Simulation summary

## LaSiZn (P4/nmm, No. 129), lattice parameters set to LaZnAl values
PBEsol results
(ρλ)_c: 26.94 10⁻¹⁶ Ω m²

## Al5As3O3 (Pmm2)
PBEsol results
V/N: 19 Å³/atom